r2SCAN+rVV10 gives Cl-covered Pd(110) at a coverage of 2.3 Cl atoms/nm², starting from the clean surface (0.86 nm² slab cell) (remark: from a provisional projection; its electronic state is in doubt; r2SCAN+rVV10's magnetism here may be an artefact) a mean ICOHP per Cl-Pd bond, added Cl with 2 Pd neighbors of -1.88 eV and a mean BO(Cl–Pd) by ICOBI, added Cl bonded to 2 Pd of 0.28.